Computed values

amorphous-phase InGaZnO4, O atom (bonded to 1 In, 1 Ga and 1 Zn; 2.52 Å from the defect) at interstitial H (charge +1; as a hydroxyl; nearest metals Zn at 2.3 Å, Zn at 2.3 Å, Zn at 2.5 Å, In at 2.6 Å and Ga at 2.9 Å) by r2SCAN meta-GGA (remark: not checked against measurements; a learned potential made the glass; without the cell's charged background, about 0.2 eV higher per unit of positive charge; with the core hole its sign may differ) -> initial-state O 1s binding-energy shift (relative to its element's mean in the defect-free film) -0.03 eV, initial-state O 1s binding-energy shift (relative to the same atom without the defect) 0.14 eV